Within PBEsol+SOC, B4PAsSb2 (Pmm2) (remark: doubtful: the gap is so narrow that the bands may be crossed or inverted) is found to have a calculated direct band gap of 0.134 eV.

Pb₄CdSTe₄ (R3m, #160) was studied in PBEsol (remark: without LO-TO splitting), where its highest-frequency Γ mode without LO–TO splitting equals 187 cm-1.

Within PBEsol, Li₂GaAlO₄ (I4̄, #82) is found to have a static εr of 6.4.

Ti₂MoNi (Cmmm, #65) was studied in HSE06, where its calculated band gap equals 0.00 eV.

Rh₂PtAl (P4/mmm, #123) was studied in PBEsol, where its c13 equals 219.3 GPa, its c33 equals 320.1 GPa, its c44 equals 164.1 GPa, its unscreened plasma energy averaged over polarisation directions equals 5.978 eV, its ab-plane unscreened plasma frequency equals 5.862 eV and its Drude ħω_p (c-axis component) equals 6.204 eV.

ZnAlSbS (R3m) (on the lattice of ZnAlAsS) was studied in HSE06, where its calculated direct band gap equals 0.561 eV.

Within SevenNet-l3i5 (machine-learned potential), BaPtAs₂ (Cmcm, #63) (remark: without LO-TO splitting) is found to have a highest-frequency Γ mode without LO–TO splitting of 167 cm-1.

Within HSE06, CaIrCoSi₂ (I4̄m2, #119) is found to have a B0 of 136 GPa.

SiGe₅N₈ (Cc, #9) was studied in r2SCAN+D3(BJ)-ATM, where its cell volume per atom equals 12.0 Å³ per atom.

Rb₅KO₂Te (P4/mmm, #123) was studied in WC (remark: doubtful), where its direction-averaged hole mass mh (harmonic mean) equals 2.186 m0.

Sn₂Sb₂Te₂Se₃ (Cm, #8) was studied in PBEsol (remark: doubtful: the cell and its end members may not have kept one structure), where its formation energy referenced to the Cm phases of Sn₂Sb₂Se₅ and Sn₂Sb₂Te₅ equals 19.72 meV/atom.

Within r²SCAN, CdHg₅S₄Te₂ (P3m1, #156) is found to have a cell volume per atom of 28.9 Å³ per atom.

Ir₅Ru₃ (P4/mmm, #123) was studied in LDA (remark: doubtful), where its density of states within about 0.2 eV of the Fermi energy equals 0.903 states/eV per atom.

delafossite PdCoO2 (R-3m) (+2.4% shear strain between [11-20] and [1-100]) was studied in r2SCAN+rVV10, where its density of states within about 0.2 eV of the Fermi energy equals 0.123 states/eV per atom, its strain-induced change in total energy equals 1.736 meV/atom and its τ_shear equals 2.416 GPa.

Pb₂ZnSSe₂ (Imm2, #44) was studied in r²SCAN, where its density ρ equals 7.447 g/cm3, its average nearest-neighbour interatomic distance equals 2.764 Å, its unit-cell parameter a equals 3.997 Å, its lattice constant b equals 5.972 Å, its unit-cell edge length c equals 12.51 Å and its ⟨dNN⟩ (Zn site, 6-fold coordination) equals 2.749 Å.

cadmium tin nitride (CdSnN₂) (I4̄2d, #122) was studied in PBEsol+SOC, where its frequency of the lowest Γ-point optical mode (negative values denote imaginary frequencies) equals 99.31 cm-1.